Pb substituting for Si in Zn2SnSiP4 in I-4 (1 in 5) was studied in HSE (remark: doubtful: it includes the strain energy of another functional's geometry), where its energy of substitution equals 1.50 eV.
Within HSE, Ni_Rh in Rh₂Pd in I4/mmm, #139 (1/18 substitution) (remark: doubtful: the cells may be in different spin or electronic states, so their differences needn't come from the stated change) is found to have an energy of substitution of -2.87 eV.
Cu_Au (site 2 of 2) in ScRhAu₂ in I4̄m2, #119 (1/16 substitution) was studied in GGA-PBEsol, where its energy of substitution equals 0.57 eV.
Nb_Mo (site 1 of 2) in Mo₂RhCo₅ in Amm2, #38 (1/8 substitution) was studied in PET-OMat-S (machine-learned potential), where its energy of substitution equals -0.54 eV.
Within r²SCAN, Pb_Ga (next to 4 As) in ordered GaAs₀.₈Sb₀.₂ in I4̄, #82 (1/20 substitution) (remark: doubtful) is found to have an energy of substitution of 1.65 eV.
Hf_La in double perovskite MgLa₂GeO₆ (1/8 substitution) was studied in MACE-MPA-0 (machine-learned potential), where its energy of substitution equals 2.10 eV.
Within HSE, Ge_Al (4-fold site) in CaAgAl₆ in P4/mmm, #123 (1/24 substitution) is found to have an energy of substitution of 0.45 eV.
Ca_Y (13-fold site) in MgY₂ in P4/mmm, #123 (1/16 substitution) was studied in r²SCAN, where its energy of substitution equals 0.29 eV.
Fe substituting for Ni (site 2 of 7) in PdNi7Ge4 in Pm (1 in 14) was studied in r²SCAN, where its energy of substitution equals 1.05 eV.
Within r2SCAN+D3(BJ), In_Hg in ordered Cd₀.₅Hg₀.₅Te in P3₁21, #152 (1/9 substitution) is found to have an energy of substitution of 0.14 eV.
Within GGA-PBEsol, P substituting for O (next to 1 Te) in γ-TeO2 in P212121 (1 in 16) is found to have an energy of substitution of 4.21 eV.
Bi substituting for Hf (site 3 of 3) in Hf5N2 in P-1 (1 in 20) was studied in GGA-PBEsol, where its energy of substitution equals 3.54 eV.
Within r²SCAN, V substituting for Ag in chalcopyrite AgGaS2 in I-42d (1 in 8) is found to have an energy of substitution of 0.36 eV.
H_O (site 2 of 4) in sodium orthogermanate (Na₄GeO₄) in P1̄, #2 (1/16 substitution) was studied in r2SCAN+rVV10, where its energy of substitution equals 5.73 eV.
Sb substituting for As in Mg2Si2P3As in C2 (1 in 8) was studied in HSE, where its energy of substitution equals 0.93 eV.
Within HSE, Hf_Nb in Sc₂NbSi₂ in P4/mbm, #127 (1/6 substitution) (remark: doubtful: it includes the strain energy of another functional's geometry) is found to have an energy of substitution of -0.04 eV.
Within HSE, As_S (3-fold site) in LaCuS₂ in P2₁/c, #14 (1/16 substitution) is found to have an energy of substitution of 2.23 eV.
Ga_Al in PdNi₄AlP in P4/mmm, #123 (1/4 substitution) was studied in r2SCAN+SOC, where its energy of substitution equals 0.66 eV.
Within MACE-MPA-0 (machine-learned potential), Pt_Rh in Ir₄Rh in C2/m, #12 (1/6 substitution) is found to have an energy of substitution of 0.27 eV.
Te substituting for As (site 1 of 4) in Ga2AlAs2Sb in P3m1 (1 in 12) was studied in GGA-PBEsol (remark: doubtful), where its energy of substitution equals 0.55 eV.
Within GGA-PBEsol, Na substituting for Ca in Ca2Mg3Ir in P63/mmc (1 in 12) is found to have an energy of substitution of 0.67 eV.
Within BEEF-vdW, Ta substituting for Hf (9-fold site) in Hf3CuGa3 in C2/m (1 in 18) (remark: doubtful: it includes the strain energy of another functional's geometry) is found to have an energy of substitution of 0.86 eV.
H substituting for Ge in hexagonal-diamond Ge in P63/mmc (1 in 48) was studied in r²SCAN, where its energy of substitution equals 2.28 eV.
Sn_Ge in La₃Al₄Ge₂ in C2/m, #12 (1/6 substitution) was studied in PET-OMAD-S (machine-learned potential), where its energy of substitution equals 0.31 eV.